First-principles data

We ran r2SCAN on a (10-10)-oriented surface of 211 MAX phase AlCNb2 and found that its fluorine adsorption energy calculated with the r²SCAN functional is -1.86 eV.